Simulation summary

We ran r2SCAN on CuGe2Hf2Zn (space group No. 26) and found that its D_calc is 10.79 g cm⁻³, its energy relative to competing phases is 47 meV/atom, its E_coh is 4.79 eV per atom and its electronic density of states at the Fermi level N(EF) is 0.32 per eV per atom.
When Ga5NaS8 (space group No. 36) is calculated with r²SCAN+rVV10, the G-modulus is 16 GPa and the modulus of elasticity is 43 GPa.
We ran r²SCAN+rVV10 on the (10-10) surface of Zr2S (space group P63/mmc) and found that its electron work function is 4.24 eV.
We ran r2SCAN on a helium interstitial defect in Ga16Hf6Ni7 (space group No. 225) and found that its interstitial helium binding energy is -2.56 eV, its V(host + one He atom) − V(host) is 8.6 Å3 and its change in total magnetization of the cell upon insertion of one He atom is 0.00 μ_B.
When Ga(OH)2F (space group C2) is calculated with vdW-DF3-opt2, the cell volume per atom is 8.4 Å^3/atom.
When C2Hf3Sn2 (space group No. 164) is calculated with r2SCAN, the G-modulus is 88 GPa and the modulus of elasticity is 218 GPa.
When AgLiLu2Te4 (space group No. 81) is calculated with r²SCAN+rVV10, the D_calc is 7.16 g cm⁻³, the energy relative to competing phases is 34 meV/atom and the E_coh is 4.19 eV per atom.
When Ni7Te (space group I4/m) is calculated with r²SCAN, with faces that a learned potential relaxed and DFT didn't, the energy of formation of a 5 nm nanocrystal based on surface slabs optimised with an ML potential instead of DFT is 0.174 eV per atom.
When Al2BeCo3 (space group No. 123) is calculated with r2SCAN, the formation energy from the elements is -0.41 eV per atom.
We ran r2SCAN on ordered Mg0.2Zn0.8Se (space group No. 31) and found that its magnetic moment is 0.00 μ_B/atom.
When antiferroelectric CKN is calculated with r2SCAN, the magnetic moment is 0.00 μ_B/atom.
When HfO25Ta9 (space group No. 2) is calculated with r2SCAN, the formation energy from the elements is -3.06 eV per atom.